When AgGa3(BO3)4 in R32 is calculated with r2SCAN, the magnetisation μ0M is 0.12 T and the spin polarization at the Fermi level is -100 %. When YPd4In8 in I4/mmm is calculated with r2SCAN, the ΔHf is -0.5 eV per atom. When C6H14ClNO6 in P2_1 is calculated with r2SCAN+rVV10 shifted to the HSE06 gap, the long-wavelength index of refraction is 1.56, the clamped-ion dielectric permittivity ε(∞) is 2.44, the n at 589 nm is 1.57, the optical anisotropy Δn in the long-wavelength limit is 0.052, the birefringence (λ = 589 nm) is 0.054 and the Vd is 74. We ran r2SCAN+rVV10 on C14H11BrN2O4 in P-1 and found that its electron DOS effective mass is 7.1 mₑ, its electron effective density of states (Nc) at room temperature is 4.8e+20 cm^-3, its CB1–CB2 separation is 0.08 eV, its effective mass of holes is 7.6 mₑ, its valence-band density-of-states effective mass is 8.2 mₑ and its effective density of states at the valence band edge at room temperature is 5.9e+20 cm^-3. When CsAg2SbCl6 in R3 is calculated with r2SCAN+rVV10, the Vzz(Cs) is 5.27 ×10²¹ V/m², the asymmetry parameter η of the Cs EFG tensor is 0.00, the magnitude of CQ(Cs) is 0.437 MHz, the Cs NQR frequency ν_NQR (highest line) is 0.094 MHz, the Vzz(Sb) is -5.80 ×10²¹ V/m² and the asymmetry parameter η of the Sb EFG tensor is 0.00. When MgSn2Se4 in C2 is calculated with HSE06, the theoretical minimum direct energy gap is 1.45 eV, the theoretical band gap with SOC is 1.24 eV and the theoretical smallest same-k valence-to-conduction gap with SOC is 1.41 eV. When Y2ScPt7P3 in I-4m2 is calculated with HSE06, the theoretical energy gap is 0.0 eV. We ran r2SCAN+rVV10 on BaGa2I8 in C2/m and found that its electron DOS effective mass is 0.47 mₑ, its electron effective density of states (Nc) at room temperature is 8.1e+18 cm^-3, its CB1–CB2 separation is 0.41 eV, its effective mass of holes is 1.7 mₑ, its valence-band density-of-states effective mass is 2.8 mₑ and its effective density of states at the valence band edge at room temperature is 1.2e+20 cm^-3. When Y4GaSiN in Cmcm is calculated with r2SCAN, the Vzz(Ga) is -3.16 ×10²¹ V/m², the asymmetry parameter η of the Ga EFG tensor is 0.04, the magnitude of CQ(Ga) is 13.1 MHz, the Ga NQR frequency ν_NQR (highest line) is 6.54 MHz, the Vzz(Si) is -2.22 ×10²¹ V/m² and the asymmetry parameter η of the Si EFG tensor is 0.01. When Cs2Na2ZnAs2 in R-3m is calculated with r2SCAN+rVV10, the Vzz(Cs) is -0.189 ×10²¹ V/m², the asymmetry parameter η of the Cs EFG tensor is 0.00, the magnitude of CQ(Cs) is 0.016 MHz, the Cs NQR frequency ν_NQR (highest line) is 0.003 MHz, the Vzz(Na) is 1.38 ×10²¹ V/m² and the asymmetry parameter η of the Na EFG tensor is 0.00. We ran r2SCAN on CrRhAl2 in Fm-3m and found that its Cr 3d PDOS per atom integrated over occupied states is 5.2, its EF-referenced center of mass of the occupied Cr 3d partial DOS is -2.81 eV, its Rh 4d PDOS per atom integrated over occupied states is 8.5, its EF-referenced center of mass of the occupied Rh 4d partial DOS is -3.65 eV, its Al 3p PDOS per atom integrated over occupied states is 2.2 and its EF-referenced center of mass of the occupied Al 3p partial DOS is -4.45 eV. We ran HSE06 on DyTaO4 (dysprosium tantalate) in C2/c (remark: 4f levels left out) and found that its theoretical energy gap is 5.7 eV.